HSE06 predicts that the molybdenum interstitial in CuAu-ordered Ga0.5Al0.5As in No. 115 (an ordered alloy, with the pure elements as reservoirs) (remark: a lower state may be missing; a hybrid suits this metal reservoir poorly; not checked against measurements) has an energy of defect formation with the Fermi level at the gap centre of 3.12 eV, a lowest-formation-energy charge state at midgap of 0.00 e, an E_form at the VBM (q = +2) of 1.83 eV, an E_form at the VBM (q = +1) of 2.21 eV and an E_form at the VBM (q = 0) of 3.12 eV.
HSE06 predicts that an aluminum atom occupying a lead lattice site in orthorhombic lead zirconate (on the 4h site with 8 O neighbours at a mean 2.73 Å, with the pure elements as reservoirs) (remark: a lower state may be missing; not checked against measurements) has an energy of defect formation with the Fermi level at the gap centre of -2.62 eV, a lowest-formation-energy charge state at midgap of 1 e, an E_form at the VBM (q = +1) of -4.57 eV, an E_form at the VBM (q = 0) of -0.83 eV and an E_form at the VBM (q = -1) of 3.00 eV.
HSE06 gives interstitial H in ZnInGaO4 in R3m (with the pure elements as reservoirs) (remark: a lower state may be missing; not checked against measurements) an energy of defect formation with the Fermi level at the gap centre of -0.88 eV, a lowest-formation-energy charge state at midgap of 1 e and an E_form at the VBM (q = +1) of -2.40 eV.
HSE06 gives a platinum atom occupying a zirconium lattice site in ZrO2 (zirconia) in No. 29 (with the pure elements as reservoirs) (remark: a hybrid suits this metal reservoir poorly; not checked against measurements) an energy of defect formation with the Fermi level at the gap centre of 10.39 eV, a lowest-formation-energy charge state at midgap of 0.00 e, an E_form at the VBM (q = +2) of 8.94 eV, an E_form at the VBM (q = +1) of 9.28 eV, an E_form at the VBM (q = 0) of 10.39 eV and an E_form at the VBM (q = -2) of 16.22 eV.
rev-vdW-DF2 with HSE06 band edges predicts that a ruthenium atom occupying a boron lattice site in zincblende boron phosphide (with the pure elements as reservoirs) (remark: not checked against measurements) has an energy of defect formation with the Fermi level at the gap centre of 3.08 eV and a lowest-formation-energy charge state at midgap of 1 e.
r²SCAN+rVV10 with HSE06 band edges gives the sodium interstitial in ZB indium arsenide (with the pure elements as reservoirs) (remark: a lower state may be missing; not checked against measurements) an energy of defect formation with the Fermi level at the gap centre of -0.60 eV and a lowest-formation-energy charge state at midgap of 1 e.
r²SCAN with HSE06 band edges gives As on Sr's site in cubic SrTiO3 in Pm-3m (with the pure elements as reservoirs) (remark: not checked against measurements) an energy of defect formation with the Fermi level at the gap centre of 4.97 eV and a lowest-formation-energy charge state at midgap of 1 e.
rev-vdW-DF2 with HSE06 band edges predicts that the cobalt interstitial in zincblende aluminum phosphide (with the pure elements as reservoirs) (remark: a lower state may be missing; not checked against measurements) has an energy of defect formation with the Fermi level at the gap centre of 1.73 eV and a lowest-formation-energy charge state at midgap of 1 e.